crystal & space group & case & method & remark & result \\
\hline
PdAg3 & Pmmn & - & HSE06 & - & N(E) within ~0.4 eV of E$_F$ 0.214 states/eV per atom \\
Mg$_2$Rh$_4$SnGe & P4/mmm, tetragonal & neutral carbon at an interstitial site (C$_{i}$), 32-atom supercell & optB88-vdW & - & N(E) within ~0.4 eV of E$_F$ 0.513 states/eV per atom \\
Sc5Ru4Ga & P4/mmm & Zn substituting for Ga, 1 in 4 & r2SCAN+SOC & - & N(E) within ~0.4 eV of E$_F$ 0.650 states/eV per atom \\
LaOs4As12 & Im-3 & - & optB88-vdW & - & N(E) within ~0.4 eV of E$_F$ 0.581 states/eV per atom \\
CaPt$_2$GaSi & Cmme, orthorhombic & zinc substitutional on platinum (Zn$_{Pt}$) (5-fold site), substitution level 1/12 & HSE06 & doubtful: the cells may differ in a second way, such as a distortion that only some of them made, so their differences needn't come from the stated change & N(E) within ~0.4 eV of E$_F$ 0.335 states/eV per atom \\
TaVSi$_2$As$_2$ & P4mm, tetragonal & neutral arsenic antisite on the silicon site (As$_{Si}$), 24-atom supercell & HSE06 & - & N(E) within ~0.4 eV of E$_F$ 0.191 states/eV per atom \\
Pd$_2$In$_3$ & P$\bar{3}$m1, trigonal & titanium substitutional on indium (Ti$_{In}$) (11-fold site), with 16.7% titanium & MS2 & - & N(E) within ~0.4 eV of E$_F$ 0.404 states/eV per atom \\
La2Au3Zn6 & P31m & neutral Au vacancy, 33-atom cell & PBEsol & - & N(E) within ~0.4 eV of E$_F$ 0.573 states/eV per atom \\
Ru$_5$Rh$_2$Al$_7$ & P2/m, monoclinic & zinc substitutional on aluminum (Zn$_{Al}$) (site 3 of 4), substitution level 1/14 & r2SCAN+rVV10 & - & N(E) within ~0.4 eV of E$_F$ 0.605 states/eV per atom \\
Sr$_3$Pt$_4$Al$_4$ & I$\bar{4}$2m, tetragonal & germanium substitutional on aluminum (Ge$_{Al}$), substitution level 1/12 & mBEEF & - & N(E) within ~0.4 eV of E$_F$ 0.423 states/eV per atom \\
CoCuIn$_2$ & P4/mmm, tetragonal & - & PBEsol & - & N(E) within ~0.4 eV of E$_F$ 0.495 states/eV per atom; maximum site-projected spin moment 0.678 μB \\
La2RuIrP2O2 & P-4m2 & neutral Ru-on-Ir antisite, 32-atom cell & r2SCAN+rVV10 & - & N(E) within ~0.4 eV of E$_F$ 0.140 states/eV per atom \\